Q: What does r2SCAN meta-GGA give for ZnSc₃N₂ [P6₃/mmc]?
A: The average QTAIM charge of Zn is -1.20 e, the average QTAIM charge of Sc is 1.69 e and the average QTAIM charge of N is -1.94 e.

Task: estimate the r2SCAN+U result for InVCl₂F [P4/mmm].
Answer: average QTAIM charge of In 0.83 e, average QTAIM charge of V 1.55 e, average QTAIM charge of Cl -0.77 e and average QTAIM charge of F -0.83 e

Q: What does r2SCAN+U give for double perovskite La2CuIrO6 [P-1]?
A: The average QTAIM charge of La is 2.16 e, the average QTAIM charge of Cu is 1.14 e, the average QTAIM charge of Ir is 1.71 e and the average QTAIM charge of O is -1.20 e.

Task: estimate the r2SCAN meta-GGA result for BaY₂Si₂O₇F₂ [P1̄].
Answer: average QTAIM charge of Ba 1.68 e, average QTAIM charge of Y 2.33 e, average QTAIM charge of Si 3.31 e, average QTAIM charge of O -1.61 e and average QTAIM charge of F -0.83 e

Q: What does r2SCAN meta-GGA give for BaNb3O7N [Cm]?
A: The average QTAIM charge of Ba is 1.65 e, the average QTAIM charge of Nb is 2.77 e, the average QTAIM charge of O is -1.21 e and the average QTAIM charge of N is -1.50 e.

Q: What does r2SCAN meta-GGA give for Sr₃MgZn₃ [Cmcm]?
A: The average QTAIM charge of Sr is 1.23 e, the average QTAIM charge of Mg is 0.62 e and the average QTAIM charge of Zn is -1.43 e.

Q: What does r2SCAN+U give for Na₂MoF₅ [C2/c]?
A: The average QTAIM charge of Na is 0.91 e, the average QTAIM charge of Mo is 2.16 e and the average QTAIM charge of F is -0.80 e.

Q: What does r2SCAN meta-GGA give for Ba3Cu2Sn7 [Cmmm]?
A: The average QTAIM charge of Ba is 1.18 e, the average QTAIM charge of Cu is -0.35 e and the average QTAIM charge of Sn is -0.41 e.